First-principles data

- ordered Ga₀.₂₅Al₀.₇₅N (space group Amm2, no. 38), -1% biaxial strain in the (001) plane: PBEsol energy relative to the unstrained cell 1.900 meV/atom, mean in-plane stress, positive in tension -2.803 GPa
- ordered Ga₀.₄Al₀.₆P₀.₈As₀.₂ (space group Imm2, no. 44), -2.4% biaxial strain in the (010) plane: PBEsol energy relative to the unstrained cell 13.13 meV/atom, mean in-plane stress, positive in tension -4.274 GPa
- HfRuNiSi₂ (space group I-4m2, no. 119): HSE06 volume 14 Å³ per atom
- Ta2Nb (space group I4/mmm): HSE06 lowest optical phonon at the zone centre (negative if imaginary) 125.9 cm⁻¹